Simulation summary

formula; system; functional; Se(4p) character of the attached electron's orbital at the anion's equilibrium geometry [%]; Cl(3p) character of the attached electron's orbital at the anion's equilibrium geometry [%]; r.m.s. radius of the attached electron's orbital in the geometry-optimised anion [Å]
gaseous SeCl3; name: selenium trichloride; ωB97M-V//ωB97X-D3(BJ); 66; 33; 1.9